Computed values

LaMnOsO6 (space group P312) by r2SCAN with spin-orbit coupling in second variation → orbital moment of the most magnetic atom in r2SCAN -0.014 μB
Ba5Mn2Te2F10 (space group R-3m) by r2SCAN with spin-orbit coupling in second variation → orbital moment of the most magnetic atom in r2SCAN 0.033 μB
FeRhO3 (space group R3c) by r2SCAN with spin-orbit coupling in second variation → orbital moment of the most magnetic atom in r2SCAN 0.017 μB
Ir2MnAl (space group R-3m) by r2SCAN with spin-orbit coupling in second variation → orbital moment of the most magnetic atom in r2SCAN 0.054 μB
Li3Cr3S4I4 (space group R3m) by r2SCAN with spin-orbit coupling in second variation → orbital moment of the most magnetic atom in r2SCAN 0.001 μB
Cr3SBr7 (space group P3m1) by r2SCAN with spin-orbit coupling in second variation → orbital moment of the most magnetic atom in r2SCAN 0.007 μB
Cs2TlCrF6 (space group Fm-3m) by r2SCAN with spin-orbit coupling in second variation → orbital moment of the most magnetic atom in r2SCAN -0.028 μB
AuCrS2 (space group R-3m) by r2SCAN with spin-orbit coupling in second variation → orbital moment of the most magnetic atom in r2SCAN -0.022 μB
Cs2KCrCl6 (space group Fm-3m) by r2SCAN with spin-orbit coupling in second variation → orbital moment of the most magnetic atom in r2SCAN -0.019 μB
RbFeF4 (rubidium tetrafluoroferrate(III)) (space group I41/a) by r2SCAN with spin-orbit coupling in second variation → orbital moment of the most magnetic atom in r2SCAN 0.009 μB
LiMn2Ir4Ga (space group R-3m) by r2SCAN with spin-orbit coupling in second variation → orbital moment of the most magnetic atom in r2SCAN 0.079 μB
TaCoP (space group Pnma) by r2SCAN with spin-orbit coupling in second variation → orbital moment of the most magnetic atom in r2SCAN 0.044 μB
PbMnI4 (space group R-3m) by r2SCAN with spin-orbit coupling in second variation → orbital moment of the most magnetic atom in r2SCAN 0.014 μB
MnPSe3 (manganese phosphorus triselenide) (space group R-3) by r2SCAN with spin-orbit coupling in second variation → orbital moment of the most magnetic atom in r2SCAN 0.009 μB
CsRuBr6 (space group R-3m) by r2SCAN with spin-orbit coupling in second variation → orbital moment of the most magnetic atom in r2SCAN 0.083 μB
Fe2Ir2Al (space group I4/mmm) by r2SCAN with spin-orbit coupling in second variation → orbital moment of the most magnetic atom in r2SCAN 0.060 μB
BiMnOsO6 (space group P312) by r2SCAN with spin-orbit coupling in second variation → orbital moment of the most magnetic atom in r2SCAN -0.022 μB
K4VBr6 (space group Im-3m) by r2SCAN with spin-orbit coupling in second variation → orbital moment of the most magnetic atom in r2SCAN -0.007 μB
TlFeF4 (space group P4/mmm) by r2SCAN with spin-orbit coupling in second variation → orbital moment of the most magnetic atom in r2SCAN 0.009 μB
ReMnSi (space group Pnma) by r2SCAN with spin-orbit coupling in second variation → orbital moment of the most magnetic atom in r2SCAN 0.065 μB
K3Mn2OsH9 (space group R-3m) by r2SCAN with spin-orbit coupling in second variation → orbital moment of the most magnetic atom in r2SCAN 0.028 μB